First-principles data

With TASK, we obtain for Mn5Si3-type Zr₅Si₃ (space group P6₃/mcm) a density of electronic states g(E) within roughly 0.4 eV on either side of the Fermi level of 0.425 states/eV per atom.

With r2SCAN, we obtain for a neutral Sc vacancy in ScRh2Si (space group I4/mmm) (32-atom cell) a density of electronic states g(E) within roughly 0.4 eV on either side of the Fermi level of 0.321 states/eV per atom.

Calculations on Fe₄PdNi₇ (space group P-1) with HSE06 yield a density of electronic states g(E) within roughly 0.4 eV on either side of the Fermi level of 0.317 states/eV per atom, a spin polarization near EF of -36.99 % and a highest spin magnetic moment among all atomic sites of 3.376 μ_B.

Calculations on a neutral manganese vacancy in Mn₂Zr₂CGe₂ (space group I4/mmm) (calculated in a cell of 35 atoms) with PBEsol yield a density of electronic states g(E) within roughly 0.4 eV on either side of the Fermi level of 0.690 states/eV per atom, a spin polarization near EF of -0.69 %, a total spin magnetic moment of the cell of 10.09 μ_B and a highest spin magnetic moment among all atomic sites of 1.055 μ_B.

Calculations on strontium on the barium site in BaZn₂ (space group Imma) (1 out of 8) with HSE06 yield a density of electronic states g(E) within roughly 0.4 eV on either side of the Fermi level of 0.579 states/eV per atom.

Calculations on Ru3IrCu2Al6 (space group P4mm) with r²SCAN+SOC yield a density of electronic states g(E) within roughly 0.4 eV on either side of the Fermi level of 0.406 states/eV per atom.

With r²SCAN+SOC, we obtain for Sr₂IrCd₂ (space group C2/m) a density of electronic states g(E) within roughly 0.4 eV on either side of the Fermi level of 0.502 states/eV per atom.

Calculations on a neutral oxygen vacancy in A-site-ordered perovskite YV₄Cu₃O₁₂ (calculated in a cell of 40 atoms) with BEEF-vdW yield a density of electronic states g(E) within roughly 0.4 eV on either side of the Fermi level of 0.385 states/eV per atom, a spin polarization near EF of 79.14 %, a total spin magnetic moment of the cell of 5.99 μ_B and a highest spin magnetic moment among all atomic sites of 1.054 μ_B.